Crystal & Symmetry & Method & Result \\
\hline
LiVCoGa & F-43m & r2SCAN & shortest Li–Ga bond length 2.47 angstrom; shortest Li–V bond length 2.47 angstrom; shortest V–Co bond length 2.47 angstrom \\
Ca3 Ni2 Si7 & Cmmm, No. 65 & r2SCAN & shortest Ni–Si bond length 2.25 angstrom; shortest Ca–Si bond length 2.86 angstrom \\
Ti3FeIr2GaAl2 & Amm2 & r2SCAN & shortest Fe–Al bond length 2.44 angstrom; shortest Fe–Ga bond length 2.45 angstrom; shortest Ir–Al bond length 2.55 angstrom; shortest Ti–Ir bond length 2.69 angstrom \\
Bi2 O8 Os1 Sr1 & Cmmm, No. 65 & r2SCAN & shortest Os–O bond length 1.81 angstrom; shortest Bi–O bond length 2.16 angstrom; shortest Sr–O bond length 2.46 angstrom \\
LaGeSi & Immm & r2SCAN & shortest Si–Si bond length 2.36 angstrom; shortest Ge–Si bond length 2.43 angstrom; shortest La–Si bond length 3.19 angstrom \\
La3 Ru3 Zn8 & Immm, No. 71 & r2SCAN & shortest Ru–Zn bond length 2.52 angstrom; shortest La–Ru bond length 2.93 angstrom; shortest La–Zn bond length 3.08 angstrom \\
ScMnPt6 & P4/mmm & r2SCAN & shortest Mn–Pt bond length 2.77 angstrom; shortest Pt–Pt bond length 2.77 angstrom; shortest Sc–Pt bond length 2.79 angstrom \\
C$_2$H$_7$NaO$_4$S$_2$ & Pna2$_1$, No. 33 & r2SCAN+rVV10 & shortest H–O bond length 0.97 angstrom; shortest H–C bond length 1.09 angstrom; shortest H–S bond length 1.35 angstrom; shortest O–S bond length 1.46 angstrom; shortest Na–O bond length 2.28 angstrom \\
CoNiZn4 & Cmmm & r2SCAN & shortest Co–Zn bond length 2.43 angstrom; shortest Ni–Zn bond length 2.43 angstrom \\
Cr1 Cs1 F6 K2 & P2$_1$/c, No. 14 & r2SCAN+U & shortest Cr–F bond length 1.91 angstrom; shortest K–F bond length 2.61 angstrom; shortest Cs–F bond length 2.79 angstrom \\
Ac1 Rb2 Te4 U1 & P2/m, No. 10 & r2SCAN+rVV10 & shortest U–Te bond length 3.22 angstrom; shortest Ac–Te bond length 3.32 angstrom; shortest Rb–Te bond length 3.62 angstrom \\
Al3 N2 Y9 & P$\bar{3}$m1, No. 164 & r2SCAN & shortest Y–N bond length 2.36 angstrom; shortest Y–Al bond length 3.38 angstrom \\
Ag1 Cu1 Pd2 & P4/mmm, No. 123 & r2SCAN & shortest Pd–Cu bond length 2.59 angstrom; shortest Ag–Ag bond length 2.82 angstrom \\
Mg1 Sn1 Y1 & P$\bar{6}$2m, No. 189 & r2SCAN & shortest Mg–Sn bond length 2.94 angstrom; shortest Y–Sn bond length 3.13 angstrom \\
La2Mg4NiCu & Amm2 & r2SCAN & shortest La–Ni bond length 2.68 angstrom; shortest Mg–Cu bond length 2.75 angstrom; shortest Mg–Ni bond length 2.77 angstrom; shortest La–Cu bond length 2.89 angstrom \\
Ba3TiSb3 & Cmce & r2SCAN+rVV10 & shortest Ti–Sb bond length 2.73 angstrom; shortest Ba–Sb bond length 3.45 angstrom \\
Ca8Sb5Br & I-4 & r2SCAN+rVV10 & shortest Ca–Sb bond length 3.10 angstrom; shortest Ca–Br bond length 3.19 angstrom \\
Al4 Fe2 O12 Zn3 & C2/m, No. 12 & r2SCAN+U & shortest Al–O bond length 1.91 angstrom; shortest Zn–O bond length 1.95 angstrom; shortest Fe–O bond length 2.01 angstrom \\
Cu5 Mg13 Y5 & Cmcm, No. 63 & r2SCAN & shortest Mg–Cu bond length 2.70 angstrom; shortest Y–Cu bond length 2.94 angstrom \\
MgRh6Al5 & Immm & r2SCAN & shortest Rh–Al bond length 2.57 angstrom; shortest Mg–Rh bond length 2.62 angstrom \\
In1 Mg2 Pd3 & P$\bar{3}$m1, No. 164 & r2SCAN & shortest Mg–Pd bond length 2.72 angstrom; shortest Pd–In bond length 2.76 angstrom \\
BaMg2Ir & Cmcm & r2SCAN & shortest Mg–Ir bond length 2.72 angstrom; shortest Ba–Ir bond length 3.21 angstrom \\
Cr1 Ge1 Rh1 Ru1 & F$\bar{4}$3m, No. 216 & r2SCAN & shortest Cr–Rh bond length 2.60 angstrom; shortest Cr–Ru bond length 2.60 angstrom; shortest Ru–Ge bond length 2.60 angstrom \\
Ir1 Sc3 & Immm, No. 71 & r2SCAN & shortest Sc–Ir bond length 2.66 angstrom \\